First-principles data

We ran r²SCAN+U on BiCoO3 (Pnma) and found that its net magnetic moment is 0.0 μB per atom.
When zinc hafnium nitride (ZnHfN$_{2}$) (Pna2$_{1}$, #33) is calculated with r²SCAN+rVV10, the net magnetic moment is 0.0 μB per atom.
When V$_{72}$Ge$_{23}$AsN$_{24}$ (Fmm2, #42) is calculated with r²SCAN (remark: the magnetic order is undecided), the net magnetic moment is 0.0 μB per atom.
When Sr$_{2}$La$_{8}$SnSi$_{5}$O$_{26}$ (P1, #1) is calculated with r²SCAN, the net magnetic moment is 0.0 μB per atom.
We ran HSE on lanthanum yttrium oxide (La$_{3}$YO$_{6}$) (R$\bar{3}$, #148) and found that its net magnetic moment is 0.0 μB per atom.
When lithium calcium antimonide (LiCaSb) (F$\bar{4}$3m, #216) is calculated with r²SCAN+rVV10, the net magnetic moment is 0.0 μB per atom.
We ran r²SCAN on TmNiIr intermetallic (Imma, #74) (remark: 4f moments left out) and found that its net magnetic moment is 0.0 μB per atom.
When Ca$_{2}$Au$_{9}$Zn$_{3}$ intermetallic (C2/c, #15) is calculated with r²SCAN, the net magnetic moment is 0.0 μB per atom.
When mercury cadmium iron telluride (Hg$_{3}$Cd$_{8}$FeTe$_{12}$) (P1, #1) is calculated with r²SCAN+rVV10, the net magnetic moment is 0.0 μB per atom.
We ran HSE on La8Ga7RhO24 (P-1) and found that its net magnetic moment is 0.0 μB per atom.
When Fe$_{13}$Ni$_{3}$ intermetallic (Amm2, #38) is calculated with r²SCAN, the net magnetic moment is 2.4 μB per atom.
We ran r²SCAN on Zr2Te (P63/mmc) and found that its net magnetic moment is 0.0 μB per atom.
When SrThN2 (R-3m) is calculated with r²SCAN, the net magnetic moment is 0.0 μB per atom.
We ran r²SCANh on Y7V8MoO32 (C2) (remark: the magnetic order is undecided) and found that its net magnetic moment is 0.0 μB per atom.
We ran r²SCAN+rVV10 on rubidium oxide (Rb$_{5}$O$_{2}$) (C2/c, #15) and found that its net magnetic moment is 0.0 μB per atom.
We ran GGA-PBEsol on TiTa2Nb2 (I4/mmm) and found that its net magnetic moment is 0.0 μB per atom.